Pd3Au (100) surface (I4/mmm), 3.9 Å thick by r2SCAN → density of electronic states g(E) within roughly 0.2 eV on either side of the Fermi level 1.821 states/eV per atom
cubic potassium hexabromoiridate(IV) by MACE-MPA-0 (machine-learned potential) → compression modulus 11 GPa
Sc4TiIn5 (110) surface (P4/mmm), 4.4 Å thick by PET-OMat-S (machine-learned potential) → specific surface energy 0.92 J/m2
K2PtAs2 (C2/c) by HSE06 → calculated widest band gap in the vicinity of the Fermi level 1.051 eV, calculated HOMO-LUMO energy gap ΔEHL 1.051 eV